Calculations on the gas-phase dissociative ionization e⁻ + Co(MeCp)(C4H6) → Co(MeCp)⁺ + 1,3-C4H6 + 2 e⁻ (ligand: butadiene) with ωB97M-V//ωB97X-D3(BJ) (remark: not checked against measurements; the double hybrid and the other functionals disagree) yield a thermochemical threshold energy at 0 K of 8.83 eV.

Calculations on the reaction H2O* → OH* + H* on Si-terminated NiSi2(111) precovered with 15.6 Si per nm² (1.15 nm² cell) with harmonic transition-state theory on optB88-vdW//rev-vdW-DF2 (remark: the same calculation in rev-vdW-DF2 missed its lab check on clean surfaces' barriers; the surface itself rearranges) yield a log10 of the forward rate constant in s⁻¹ (200 °C) of 9.0, a log10 of the forward rate constant in s⁻¹ (300 °C) of 9.3, a log10 of the forward rate constant in s⁻¹ (400 °C) of 9.5 and a log10 of the reaction probability per collision from the gas (300 °C) of -3.2.